{"formula": "tetragonal LaMn2BSi2", "sg": "P4/mmm", "case": "C(B), sublattice concentration 1/4", "xc": "MVS", "remark": "doubtful: the result may owe much to the strain of another method's geometry", "DOS within ~0.4 eV of E_F [states/eV per atom]": 0.439, "spin polarisation in the vicinity of the Fermi level [%]": -23.03, "total spin moment m_s of the cell [Bohr magnetons]": 19.76, "maximum atom-resolved spin moment [Bohr magnetons]": 2.801}
{"formula": "tetragonal Zr2Ge", "sg": "P4/nmm", "case": "(100) surface, film thickness 9.8 Å", "xc": "LDA", "vacuum work function [eV]": 3.81}